First-principles data

Formula, Symmetry, Theory, Remark, top zone-centre optical mode [cm^-1]
tetragonal Cs₂SnCl₃Br, I4mm, MACE-MPA-0 (machine-learned potential), without LO-TO splitting, 158
CsZnInCl6, P312, PBEsol, without LO-TO splitting, 270
hexagonal Ag₃CuIn₃, P6₃/mmc, PBEsol, without LO-TO splitting, 182
rhombohedral Pt₂AgCu₄, R3m, EAM (force field), without LO-TO splitting, 255
Au5Zn4Al, P4/mmm, PET-MAD-S 1.6 (machine-learned potential), doubtful: it relaxed to a cell whose proportions differ from the given one's by over 8%; without LO-TO splitting, 248
MnCo4, I4/m, MEAM (force field), without LO-TO splitting, 247
Mg3Hf2TaN6, C2/m, PET-MAD-S 1.6 (machine-learned potential), without LO-TO splitting, 661
tetragonal TaRhCoZn, I4̄m2, PBEsol, without LO-TO splitting, 228